Relaxed structures from a DFT study of Te on Sb's site at the Sb core of the 90° Shockley partial in AlSb (F-43m)

They can include metastable forms and reference structures, such as a clean host or a free molecule. Learned potentials proposed many of the starting structures, and made any amorphous part.

The defect in the dipole's cell (Al288Sb287Te, net moment 1 μB), relaxed in r2SCAN:
576
Lattice="21.3824 -21.4636 0.0156 23.9224 21.4636 -0.0279 0 0 17.4789" pbc="T T T"
Al 24.745 -17.428 0.012
Sb 24.633 -14.753 0.009
Al 19.594 -13.852 0.01
Al 27.119 -13.813 0.006
Sb 11.952 -11.197 0.015
Sb 19.56 -11.172 0.01
Sb 27.089 -11.151 0.008
Al 22.088 -10.28 0.01
Sb 22.123 -7.603 0.014
Sb 29.617 -7.616 0.013
Al 32.125 -6.754 0.033
Al 9.375 -6.679 0.013
Al 17.09 -6.702 0.005
Al 24.647 -6.701 0.013
Sb 32.163 -4.092 0.037
Sb 9.283 -3.995 0.017
Sb 17.22 -4.023 0.003
Sb 24.766 -4.026 0.019
Al 4.179 -3.124 0.006
Al 19.788 -3.134 0.01
Al 27.288 -3.111 0.01
Sb 20.152 -0.472 0.008
Sb 27.625 -0.449 0.007
Al 1.245 0.457 0.011
Al 22.683 0.457 0
Sb 23.023 3.122 0.009
Sb 30.634 3.075 0.009
Sb 38.581 3.085 0.002
Sb 15.627 3.262 0.001
Al 25.564 4.032 0.011
Al 18.127 4.078 0.007
Sb 33.316 6.601 0.015
Sb 18.201 6.732 0.009
Sb 25.687 6.71 0.007
Al 35.853 7.549 -0.011
Al 20.704 7.614 0.004
Al 28.224 7.599 0.012
Sb 13.212 10.264 -0.014
Sb 20.728 10.281 0.001
Sb 28.265 10.281 0.001
Al 15.718 11.129 0.019
Al 23.232 11.185 -0.006
Al 30.801 11.166 0.007
Sb 15.691 13.788 0.049
Sb 23.192 13.861 -0.016
Sb 30.775 13.855 -0.009
Al 18.186 14.676 -0.019
Al 25.702 14.758 -0.016
Sb 3.801 -0.454 0.079
Al 8.659 0.45 0.072
Al 33.252 3.879 0.05
Al 34.675 -3.306 0.18
Al 15.1 0.673 0.307
Sb 35.151 -0.693 0.653
Al 12.723 0.668 1.431
Sb 37.822 -0.662 1.902
Sb 13.32 -3.901 2.027
Al 13.26 -6.611 2.12
Sb 31.243 -0.485 2.146
Al 42.825 0.477 2.141
Sb 11.936 3.175 2.067
Al 7.062 4.086 2.143
Al 9.473 7.639 2.128
Sb 18.489 -18.323 2.18
Al 21 -17.418 2.19
Sb 20.871 -14.746 2.191
Sb 28.363 -14.719 2.174
Al 15.745 -13.898 2.19
Al 23.383 -13.852 2.192
Sb 15.745 -11.193 2.187
Sb 23.342 -11.178 2.192
Sb 30.827 -11.176 2.175
Al 33.347 -10.356 2.188
Al 18.286 -10.287 2.197
Al 25.851 -10.273 2.196
Al 10.692 -10.249 2.203
Sb 33.336 -7.713 2.194
Sb 18.329 -7.597 2.206
Sb 25.878 -7.602 2.197
Sb 10.708 -7.532 2.195
Al 20.873 -6.708 2.201
Al 28.391 -6.714 2.193
Sb 5.497 -4.001 2.2
Sb 21.002 -4.028 2.212
Sb 28.481 -4.041 2.195
Al 38.251 -3.292 2.162
Al 30.993 -3.164 2.215
Al 8.022 -3.053 2.239
Al 15.963 -3.08 2.168
Al 23.545 -3.117 2.203
Sb 23.856 -0.447 2.209
Al 19.028 0.448 2.223
Al 5.104 0.465 2.246
Al 26.4 0.475 2.178
Sb 4.606 3.118 2.18
Sb 19.293 3.117 2.195
Sb 26.814 3.134 2.2
Al 37.165 3.883 2.176
Al 21.805 4.026 2.198
Al 29.396 4.005 2.2
Al 14.383 4.155 2.161
Sb 37.123 6.605 2.17
Sb 21.926 6.7 2.191
Sb 29.494 6.692 2.197
Sb 14.449 6.795 2.189
Al 32.057 7.542 2.21
Al 16.965 7.607 2.192
Al 24.441 7.612 2.191
Sb 16.975 10.262 2.197
Sb 24.484 10.291 2.183
Sb 32.091 10.256 2.189
Al 19.473 11.157 2.186
Al 27.005 11.191 2.184
Sb 19.435 13.824 2.177
Sb 26.982 13.874 2.173
Al 21.927 14.737 2.171
Al 29.507 14.778 2.178
Sb 21.812 17.41 2.154
Al 24.299 18.326 2.155
Sb 23.961 21 2.162
Al 35.833 -6.865 2.282
Sb 16.523 -0.453 2.266
Sb 34.514 3.015 2.289
Sb 35.796 -4.218 2.381
Sb 7.707 -0.377 2.41
Al 33.713 0.442 2.59
Sb 12.773 -0.41 3.966
Sb 41.51 -0.462 4.25
Al 38.919 0.448 4.17
Sb 14.506 -7.527 4.341
Al 12.155 -3.015 4.269
Al 30.082 0.451 4.315
Sb 15.553 3.12 4.325
Sb 38.562 3.106 4.333
Al 41.103 4.025 4.328
Al 10.736 4.127 4.279
Sb 10.719 6.78 4.303
Sb 25.571 17.42 4.342
Al 20.553 18.333 4.325
Sb 22.256 -18.333 4.375
Al 24.752 -17.427 4.38
Sb 17.065 -14.759 4.368
Sb 24.627 -14.758 4.378
Al 19.594 -13.862 4.374
Al 27.125 -13.859 4.375
Sb 11.957 -11.193 4.382
Sb 19.564 -11.182 4.376
Sb 27.075 -11.195 4.377
Al 22.09 -10.288 4.378
Al 29.579 -10.323 4.365
Al 14.484 -10.24 4.363
Sb 29.571 -7.672 4.376
Sb 22.128 -7.611 4.38
Al 32.091 -6.891 4.378
Al 17.07 -6.666 4.388
Al 24.649 -6.703 4.38
Al 9.453 -6.559 4.386
Sb 32.077 -4.259 4.371
Sb 39.488 -4.102 4.37
Sb 17.165 -3.976 4.402
Sb 24.77 -4.028 4.383
Sb 9.481 -3.823 4.39
Al 4.154 -3.137 4.374
Al 19.755 -3.114 4.395
Al 27.293 -3.125 4.379
Sb 3.795 -0.464 4.375
Sb 27.568 -0.452 4.375
Al 15.275 0.439 4.431
Al 1.267 0.466 4.352
Al 22.675 0.46 4.423
Sb 23.03 3.126 4.386
Sb 30.651 3.091 4.407
Sb 8.241 3.256 4.359
Al 18.06 4.008 4.373
Al 25.568 4.041 4.381
Sb 33.317 6.632 4.425
Sb 18.171 6.679 4.374
Sb 25.697 6.721 4.376
Al 13.215 7.646 4.372
Al 20.679 7.581 4.374
Al 28.236 7.618 4.374
Al 35.865 7.556 4.363
Sb 13.208 10.291 4.378
Sb 20.715 10.253 4.366
Sb 28.289 10.308 4.367
Al 15.732 11.1 4.392
Al 23.219 11.168 4.368
Al 30.829 11.212 4.365
Sb 15.72 13.745 4.42
Sb 23.184 13.844 4.356
Sb 30.84 13.921 4.356
Al 18.189 14.693 4.367
Al 25.691 14.745 4.356
Sb 20.12 -0.45 4.468
Al 33.279 3.923 4.479
Al 34.506 -3.318 4.554
Al 8.814 0.668 4.68
Sb 33.992 -0.696 5.066
Al 11.184 0.661 5.801
Sb 31.373 -0.663 6.359
Sb 37.943 -0.512 6.406
Al 42.781 0.46 6.448
Sb 11.912 3.171 6.446
Sb 18.462 -18.336 6.546
Sb 15.77 -11.156 6.544
Al 13.257 -6.609 6.547
Sb 13.313 -3.897 6.541
Al 30.96 -3.295 6.548
Al 38.228 -3.194 6.532
Al 14.404 4.05 6.52
Sb 14.433 6.715 6.542
Sb 37.192 6.696 6.543
Al 9.48 7.63 6.504
Sb 19.446 13.799 6.538
Sb 26.971 13.856 6.541
Al 21.927 14.745 6.536
Al 29.495 14.751 6.537
Sb 21.812 17.423 6.514
Al 24.301 18.337 6.523
Sb 23.963 21.014 6.499
Al 20.982 -17.433 6.558
Sb 20.86 -14.757 6.563
Sb 28.362 -14.713 6.575
Al 23.374 -13.864 6.565
Al 15.796 -13.846 6.554
Sb 23.332 -11.189 6.566
Sb 30.831 -11.177 6.55
Al 18.308 -10.272 6.559
Al 25.841 -10.287 6.56
Al 33.341 -10.326 6.579
Al 10.695 -10.247 6.567
Sb 33.333 -7.678 6.588
Sb 18.349 -7.591 6.557
Sb 25.863 -7.619 6.567
Sb 10.708 -7.533 6.567
Al 35.845 -6.864 6.609
Al 28.377 -6.753 6.566
Al 20.89 -6.705 6.565
Sb 28.444 -4.089 6.571
Sb 5.471 -4.033 6.551
Sb 21.022 -4.029 6.565
Al 7.987 -3.079 6.557
Al 23.567 -3.118 6.573
Al 15.926 -3.047 6.611
Sb 23.919 -0.453 6.589
Al 4.908 0.462 6.596
Al 18.832 0.452 6.645
Al 26.447 0.482 6.581
Sb 4.601 3.133 6.555
Sb 19.267 3.109 6.566
Sb 26.811 3.144 6.572
Al 21.792 4.015 6.567
Al 29.377 4.029 6.567
Al 37.277 4.009 6.556
Al 7.069 4.093 6.572
Sb 21.918 6.694 6.562
Sb 29.488 6.712 6.566
Al 16.946 7.57 6.56
Al 24.437 7.601 6.561
Al 32.04 7.589 6.583
Sb 16.973 10.226 6.57
Sb 24.479 10.28 6.554
Sb 32.083 10.289 6.56
Al 19.471 11.134 6.55
Al 27.002 11.175 6.553
Sb 35.818 -4.216 6.653
Sb 7.404 -0.452 6.66
Sb 34.739 3.082 6.657
Sb 16.219 -0.374 6.782
Al 35.502 0.494 6.883
Sb 11.152 -0.437 8.323
Al 11.804 -3.045 8.631
Al 39.159 0.435 8.565
Al 10.746 4.113 8.642
Sb 22.246 -18.337 8.746
Sb 17.069 -14.75 8.744
Al 27.12 -13.812 8.747
Sb 27.091 -11.149 8.748
Al 14.497 -10.269 8.735
Al 29.603 -10.275 8.735
Sb 14.54 -7.573 8.71
Al 17.096 -6.696 8.747
Sb 39.489 -4.132 8.691
Sb 17.227 -4.018 8.746
Al 4.177 -3.124 8.748
Sb 27.768 -0.451 8.696
Sb 41.669 -0.471 8.67
Al 30.365 0.452 8.689
Sb 8.301 3.131 8.728
Sb 30.693 3.113 8.724
Sb 38.586 3.078 8.727
Sb 15.625 3.263 8.742
Al 41.107 4.033 8.718
Sb 10.71 6.764 8.688
Al 13.216 7.614 8.726
Al 20.701 7.618 8.746
Al 35.871 7.569 8.731
Sb 13.208 10.265 8.739
Sb 20.726 10.285 8.744
Sb 28.266 10.278 8.743
Al 23.23 11.188 8.736
Al 30.8 11.169 8.75
Sb 23.19 13.864 8.726
Sb 30.774 13.858 8.732
Al 18.191 14.671 8.714
Al 25.701 14.76 8.726
Sb 25.585 17.437 8.713
Al 20.556 18.312 8.701
Al 24.743 -17.428 8.753
Sb 24.633 -14.753 8.75
Al 19.597 -13.852 8.751
Sb 11.959 -11.182 8.756
Sb 19.564 -11.17 8.751
Al 22.091 -10.277 8.752
Sb 22.131 -7.598 8.756
Sb 29.623 -7.609 8.752
Al 9.375 -6.678 8.755
Al 24.656 -6.696 8.757
Al 32.137 -6.749 8.769
Sb 32.193 -4.076 8.769
Sb 9.282 -3.994 8.758
Sb 24.788 -4.017 8.761
Al 19.797 -3.129 8.758
Al 27.321 -3.112 8.761
Sb 3.795 -0.454 8.821
Sb 20.171 -0.467 8.76
Al 1.236 0.456 8.753
Al 8.658 0.45 8.814
Al 22.71 0.456 8.766
Sb 23.027 3.123 8.754
Al 33.302 3.944 8.795
Al 25.568 4.033 8.76
Al 18.124 4.081 8.751
Sb 33.325 6.649 8.756
Sb 18.199 6.735 8.751
Sb 25.688 6.71 8.751
Al 28.227 7.594 8.757
Al 15.726 11.097 8.752
Sb 15.71 13.746 8.769
Al 34.724 -3.305 8.881
Al 15.097 0.674 9.049
Sb 35.286 -0.691 9.278
Al 12.72 0.669 10.172
Sb 37.895 -0.667 10.625
Sb 13.32 -3.901 10.768
Sb 11.934 3.176 10.808
Sb 18.484 -18.325 10.923
Al 20.996 -17.419 10.932
Sb 20.871 -14.746 10.933
Sb 28.363 -14.715 10.916
Al 15.75 -13.897 10.93
Al 23.384 -13.849 10.933
Sb 15.75 -11.191 10.927
Sb 23.348 -11.175 10.933
Sb 30.826 -11.168 10.919
Al 18.291 -10.283 10.938
Al 25.857 -10.265 10.937
Al 33.339 -10.334 10.937
Al 10.695 -10.247 10.947
Sb 18.337 -7.593 10.947
Sb 25.892 -7.594 10.939
Sb 10.709 -7.531 10.937
Al 20.883 -6.703 10.944
Al 28.405 -6.7 10.937
Al 13.261 -6.61 10.861
Sb 5.494 -4 10.941
Sb 28.514 -4.026 10.947
Al 38.271 -3.306 10.894
Al 15.962 -3.079 10.908
Al 23.573 -3.11 10.949
Sb 23.953 -0.446 10.944
Al 26.541 0.453 10.927
Al 42.796 0.472 10.884
Sb 4.606 3.12 10.921
Sb 19.292 3.121 10.936
Sb 26.84 3.125 10.932
Al 37.179 3.877 10.912
Al 21.805 4.03 10.939
Al 29.422 3.982 10.948
Al 7.062 4.089 10.884
Al 14.382 4.156 10.902
Sb 37.132 6.601 10.908
Sb 21.925 6.704 10.931
Sb 29.506 6.677 10.933
Sb 14.448 6.796 10.932
Al 9.472 7.645 10.87
Al 16.964 7.608 10.937
Al 24.441 7.613 10.933
Sb 16.974 10.262 10.946
Sb 24.483 10.292 10.924
Sb 32.091 10.262 10.932
Al 19.47 11.163 10.928
Al 27.005 11.191 10.924
Sb 19.429 13.831 10.92
Sb 26.98 13.874 10.914
Al 21.922 14.742 10.911
Al 29.506 14.778 10.92
Sb 21.803 17.415 10.895
Al 24.291 18.329 10.896
Sb 23.941 21.002 10.902
Sb 33.326 -7.685 10.952
Al 35.848 -6.915 10.989
Sb 21.023 -4.022 10.954
Al 31.034 -3.153 10.96
Al 8.02 -3.053 10.98
Sb 16.522 -0.452 11.005
Sb 31.333 -0.478 10.972
Al 5.1 0.466 10.986
Al 19.026 0.452 10.963
Sb 34.528 3.035 11.019
Al 32.061 7.551 10.96
Sb 35.837 -4.286 11.053
Al 33.816 0.438 11.142
Sb 7.704 -0.377 11.151
Sb 12.77 -0.411 12.706
Al 12.153 -3.016 13.008
Sb 41.494 -0.46 13.009
Al 38.883 0.414 12.969
Al 10.736 4.13 13.019
Sb 10.72 6.783 13.042
Sb 22.257 -18.33 13.116
Al 24.754 -17.42 13.121
Sb 17.06 -14.768 13.11
Sb 24.634 -14.749 13.118
Al 19.59 -13.864 13.115
Al 27.131 -13.843 13.115
Sb 11.959 -11.201 13.123
Sb 19.566 -11.183 13.116
Sb 27.09 -11.175 13.118
Al 22.093 -10.285 13.118
Al 29.594 -10.286 13.108
Al 14.484 -10.243 13.103
Sb 22.139 -7.607 13.121
Sb 29.602 -7.626 13.123
Sb 14.506 -7.53 13.08
Al 32.11 -6.778 13.135
Al 17.07 -6.667 13.126
Al 24.662 -6.693 13.124
Al 9.452 -6.56 13.126
Sb 39.479 -4.092 13.127
Sb 17.167 -3.976 13.138
Sb 24.802 -4.02 13.127
Sb 9.479 -3.824 13.129
Al 4.149 -3.135 13.114
Al 19.759 -3.113 13.128
Al 27.332 -3.107 13.145
Sb 3.787 -0.463 13.113
Sb 27.709 -0.448 13.147
Al 1.256 0.466 13.091
Al 22.699 0.455 13.136
Sb 15.553 3.12 13.063
Sb 23.039 3.123 13.118
Sb 38.55 3.083 13.08
Sb 8.242 3.258 13.098
Al 18.058 4.013 13.114
Al 25.582 4.03 13.116
Al 41.089 4.014 13.073
Sb 18.17 6.684 13.119
Sb 25.702 6.713 13.11
Al 35.868 7.545 13.104
Al 20.677 7.585 13.114
Al 28.241 7.609 13.11
Al 13.214 7.653 13.112
Sb 13.207 10.299 13.117
Sb 20.712 10.257 13.107
Sb 28.291 10.301 13.103
Al 15.729 11.113 13.139
Al 23.216 11.171 13.108
Al 30.829 11.211 13.109
Sb 23.179 13.847 13.097
Sb 30.839 13.92 13.097
Al 18.182 14.702 13.112
Al 25.688 14.747 13.095
Sb 25.566 17.422 13.082
Al 20.546 18.338 13.071
Sb 32.111 -4.122 13.171
Al 34.607 -3.343 13.208
Te 34.982 -0.724 13.192
Sb 20.136 -0.45 13.193
Al 15.271 0.439 13.168
Sb 30.657 3.076 13.16
Al 33.263 3.909 13.217
Sb 33.323 6.621 13.165
Sb 15.711 13.759 13.169
Al 30.289 0.398 13.287
Al 8.815 0.67 13.418
Al 11.185 0.663 14.541
Al 42.775 0.458 15.2
Sb 11.913 3.173 15.185
Al 9.482 7.638 15.242
Sb 23.959 21.015 15.244
Sb 18.46 -18.335 15.289
Al 20.979 -17.43 15.298
Sb 20.862 -14.754 15.303
Sb 28.365 -14.708 15.314
Al 15.776 -13.868 15.294
Al 23.378 -13.856 15.304
Sb 15.76 -11.174 15.283
Sb 23.342 -11.179 15.305
Sb 30.834 -11.168 15.288
Al 10.694 -10.254 15.306
Al 18.299 -10.282 15.298
Al 25.852 -10.267 15.3
Al 33.341 -10.307 15.314
Sb 33.331 -7.656 15.325
Sb 18.344 -7.599 15.295
Sb 25.889 -7.595 15.309
Sb 10.707 -7.538 15.306
Al 20.885 -6.709 15.301
Al 28.404 -6.698 15.311
Al 13.256 -6.612 15.285
Sb 5.471 -4.033 15.289
Sb 21.018 -4.033 15.299
Sb 28.52 -4.031 15.33
Sb 13.312 -3.9 15.278
Al 38.234 -3.16 15.296
Al 7.987 -3.079 15.295
Al 23.563 -3.121 15.304
Al 15.924 -3.049 15.346
Sb 23.912 -0.457 15.309
Sb 37.923 -0.484 15.261
Al 4.909 0.464 15.331
Al 26.443 0.468 15.298
Sb 4.603 3.135 15.293
Sb 19.269 3.107 15.301
Sb 26.813 3.134 15.308
Al 21.795 4.013 15.298
Al 29.381 4.027 15.318
Al 37.238 3.953 15.299
Al 7.071 4.097 15.31
Al 14.406 4.05 15.257
Sb 14.435 6.715 15.278
Sb 21.92 6.692 15.297
Sb 29.487 6.709 15.305
Sb 37.172 6.653 15.287
Al 16.944 7.582 15.304
Al 24.44 7.598 15.294
Al 32.042 7.574 15.325
Sb 16.967 10.241 15.319
Sb 24.48 10.278 15.289
Sb 32.085 10.277 15.3
Al 19.468 11.139 15.292
Al 27.002 11.173 15.287
Sb 19.439 13.804 15.282
Sb 26.97 13.855 15.277
Al 21.922 14.747 15.278
Al 29.495 14.752 15.276
Sb 21.806 17.425 15.26
Al 24.296 18.338 15.266
Al 35.836 -6.82 15.356
Sb 35.811 -4.164 15.411
Al 31.009 -3.049 15.351
Sb 7.404 -0.452 15.397
Sb 31.683 -0.486 15.382
Al 18.832 0.451 15.367
Sb 34.689 2.998 15.381
Sb 16.218 -0.376 15.515
Al 35.336 0.377 15.613
Sb 11.152 -0.437 17.062
Sb 14.535 -7.58 17.448
Sb 39.481 -4.129 17.447
Al 11.804 -3.045 17.369
Sb 41.672 -0.471 17.43
Al 30.187 0.405 17.355
Al 39.169 0.449 17.376
Al 10.748 4.113 17.38
Sb 10.713 6.764 17.424
Sb 25.588 17.435 17.449
Sb 22.248 -18.337 17.483
Sb 17.066 -14.748 17.484
Al 14.489 -10.278 17.472
Al 29.6 -10.278 17.474
Sb 8.303 3.131 17.465
Al 41.102 4.037 17.459
Al 13.219 7.613 17.46
Al 20.551 18.311 17.452
